orthorhombic Mg6Pd5In (#71) was studied in r²SCAN, where its interband ε2 (3 eV) equals 7.3 and its interband ε2 (5 eV) equals 4.0.
Within r²SCAN, cubic Pd2ZnAl (#225) is found to have an interband ε2 (3 eV) of 4.7 and an interband ε2 (5 eV) of 7.3.